First-principles data

Calculations on Tl2TiBr2Cl4 in C2/m with r²SCAN+rVV10 yield a nearest neighbours (Ti–Cl) of 2.33 Å, a nearest neighbours (Ti–Br) of 2.53 Å and a nearest neighbours (Tl–Br) of 3.41 Å.

With DFT (r2SCAN), we obtain for Rb2YNp3O12 in C2/m a nearest neighbours (Np–O) of 1.92 Å, a nearest neighbours (Y–O) of 2.24 Å and a nearest neighbours (Rb–O) of 3.11 Å.

Calculations on NaInSn<sub>2</sub>Br<sub>6</sub> in P1, no. 1 with r²SCAN+rVV10 yield a nearest neighbours (Sn–Br) of 2.68 Å, a nearest neighbours (Na–Br) of 2.91 Å and a nearest neighbours (In–Br) of 3.23 Å.

With DFT (r2SCAN), we obtain for Sr4SnRuO8 in P4/mmm a nearest neighbours (Ru–O) of 1.99 Å, a nearest neighbours (Sn–O) of 1.99 Å and a nearest neighbours (Sr–O) of 2.41 Å.

Calculations on CrPt2Sn4 in R-3m with DFT (r2SCAN) yield a nearest neighbours (Pt–Sn) of 2.69 Å and a nearest neighbours (Cr–Pt) of 2.70 Å.

With DFT (r2SCAN), we obtain for Ta<sub>4</sub>W<sub>3</sub>Fe in Pmmm, no. 47 a nearest neighbours (Ta–Fe) of 2.70 Å and a nearest neighbours (Ta–W) of 2.73 Å.

With DFT (r2SCAN), we obtain for Ni9Zn2Sb in P4/mmm a nearest neighbours (Ni–Ni) of 2.48 Å, a nearest neighbours (Ni–Zn) of 2.48 Å and a nearest neighbours (Ni–Sb) of 2.56 Å.

Calculations on Ba<sub>2</sub>Sr<sub>3</sub>Ca<sub>4</sub> in C2/m, no. 12 with DFT (r2SCAN) yield a nearest neighbours (Ca–Ca) of 3.97 Å, a nearest neighbours (Sr–Ca) of 4.03 Å and a nearest neighbours (Ba–Sr) of 4.16 Å.

With r²SCAN+rVV10, we obtain for C11H12ClO4P in P-1 a nearest neighbours (C–H) of 1.08 Å, a nearest neighbours (C–C) of 1.33 Å, a nearest neighbours (C–O) of 1.36 Å, a nearest neighbours (P–O) of 1.47 Å and a nearest neighbours (C–Cl) of 1.74 Å.

Calculations on Li<sub>4</sub>CoSnO<sub>6</sub> in C2, no. 5 with r²SCAN+U yield a nearest neighbours (Co–O) of 1.89 Å, a nearest neighbours (Li–O) of 1.98 Å and a nearest neighbours (Sn–O) of 2.06 Å.

With DFT (r2SCAN), we obtain for CsNaReH9 in Pnma a nearest neighbours (Re–H) of 1.66 Å, a nearest neighbours (Na–H) of 2.45 Å and a nearest neighbours (Cs–H) of 3.02 Å.

With r²SCAN+rVV10, we obtain for C<sub>6</sub>H<sub>5</sub>N<sub>2</sub>O<sub>6</sub>Rb in P2<sub>1</sub>/c, no. 14 a nearest neighbours (O–H) of 0.97 Å, a nearest neighbours (C–H) of 1.08 Å, a nearest neighbours (O–N) of 1.23 Å, a nearest neighbours (C–O) of 1.26 Å, a nearest neighbours (C–C) of 1.36 Å and a nearest neighbours (Rb–O) of 2.91 Å.

Calculations on Sr<sub>2</sub>LuSbO<sub>6</sub> in C2/m, no. 12 with DFT (r2SCAN) yield a nearest neighbours (Sb–O) of 1.98 Å, a nearest neighbours (Lu–O) of 2.18 Å and a nearest neighbours (Sr–O) of 2.52 Å.

Calculations on CuMg<sub>14</sub>ZnO<sub>16</sub> in Pmmm, no. 47 with r²SCAN+U yield a nearest neighbours (Cu–O) of 2.03 Å, a nearest neighbours (Mg–O) of 2.04 Å and a nearest neighbours (Zn–O) of 2.09 Å.

With r²SCAN+U+rVV10, we obtain for RbCoSbCl<sub>6</sub> in P312, no. 149 a nearest neighbours (Co–Cl) of 2.46 Å, a nearest neighbours (Sb–Cl) of 2.66 Å and a nearest neighbours (Rb–Cl) of 3.23 Å.

Calculations on NaBa<sub>4</sub>Sb<sub>3</sub>O in I4/mcm, no. 140 with r²SCAN+rVV10 yield a nearest neighbours (Ba–O) of 2.54 Å, a nearest neighbours (Sb–Sb) of 2.91 Å, a nearest neighbours (Na–Sb) of 3.43 Å and a nearest neighbours (Ba–Sb) of 3.56 Å.

With DFT (r2SCAN), we obtain for LaMg6In4 in P-6m2 a nearest neighbours (Mg–In) of 2.87 Å and a nearest neighbours (La–In) of 3.61 Å.

Calculations on Y<sub>3</sub>Si<sub>2</sub>O<sub>6</sub>Cl<sub>5</sub> in C2/m, no. 12 with DFT (r2SCAN) yield a nearest neighbours (Si–O) of 1.61 Å, a nearest neighbours (Y–O) of 2.21 Å and a nearest neighbours (Y–Cl) of 2.65 Å.

With DFT (r2SCAN), we obtain for LaCuInGa<sub>2</sub> in Imm2, no. 44 a nearest neighbours (Cu–Ga) of 2.38 Å, a nearest neighbours (Cu–In) of 2.57 Å and a nearest neighbours (La–Ga) of 3.22 Å.

With DFT (r2SCAN), we obtain for Nd<sub>4</sub>N<sub>2</sub>S<sub>3</sub> in C2/m, no. 12 a nearest neighbours (Nd–N) of 2.24 Å and a nearest neighbours (Nd–S) of 2.83 Å.

With r²SCAN+rVV10, we obtain for ZrTeS in Pm, no. 6 a nearest neighbours (Zr–S) of 2.60 Å and a nearest neighbours (Zr–Te) of 2.95 Å.

Calculations on NaCoZrSe3 in P21/m with DFT (r2SCAN) yield a nearest neighbours (Co–Se) of 2.40 Å, a nearest neighbours (Zr–Se) of 2.64 Å and a nearest neighbours (Na–Se) of 2.96 Å.

Calculations on NiPSe in Pmn2<sub>1</sub>, no. 31 with DFT (r2SCAN) yield a nearest neighbours (Ni–P) of 2.27 Å and a nearest neighbours (P–Se) of 2.33 Å.

With DFT (r2SCAN), we obtain for CaRhSn in P4/nmm, no. 129 a nearest neighbours (Rh–Sn) of 2.67 Å and a nearest neighbours (Ca–Rh) of 3.11 Å.

With r²SCAN+rVV10, we obtain for Pt<sub>5</sub>Bi<sub>8</sub>I<sub>3</sub> in C2/m, no. 12 a nearest neighbours (Pt–Bi) of 2.77 Å, a nearest neighbours (Pt–Pt) of 2.77 Å and a nearest neighbours (Bi–I) of 3.47 Å.

Calculations on La<sub>2</sub>Pd<sub>12</sub>As<sub>7</sub> in P-3, no. 147 with DFT (r2SCAN) yield a nearest neighbours (Pd–As) of 2.47 Å and a nearest neighbours (La–As) of 3.21 Å.

Calculations on Cs<sub>4</sub>Ag<sub>3</sub>F<sub>10</sub> in I4/mmm, no. 139 with DFT (r2SCAN) yield a nearest neighbours (Ag–F) of 2.16 Å and a nearest neighbours (Cs–F) of 3.01 Å.

Calculations on Mn<sub>3</sub>Zn<sub>10</sub> in Fmm2, no. 42 with DFT (r2SCAN) yield a nearest neighbours (Mn–Zn) of 2.55 Å, a nearest neighbours (Zn–Zn) of 2.55 Å and a nearest neighbours (Mn–Mn) of 2.64 Å.

With DFT (r2SCAN), we obtain for Ti6Ga2C in Fm-3m a nearest neighbours (Ti–C) of 2.08 Å and a nearest neighbours (Ti–Ga) of 2.89 Å.

Calculations on Cu<sub>4</sub>(PO<sub>4</sub>)<sub>3</sub> in C2/c, no. 15 with DFT (r2SCAN) yield a nearest neighbours (P–O) of 1.50 Å and a nearest neighbours (Cu–O) of 1.90 Å.

With DFT (r2SCAN), we obtain for Mg<sub>4</sub>PtSn in C2/c, no. 15 a nearest neighbours (Mg–Pt) of 2.64 Å and a nearest neighbours (Mg–Sn) of 2.97 Å.

Calculations on Rh<sub>2</sub>MoO<sub>6</sub> in P-31m, no. 162 with DFT (r2SCAN) yield a nearest neighbours (Mo–O) of 1.94 Å and a nearest neighbours (Rh–O) of 2.01 Å.